CH2CNC* → CH2C* + CN* on Ir(111) / r²SCAN+rVV10//rev-vdW-DF2 (remark: the same calculation in rev-vdW-DF2 missed its lab check) / forward activation barrier from the adsorbed reactant: 0.67 eV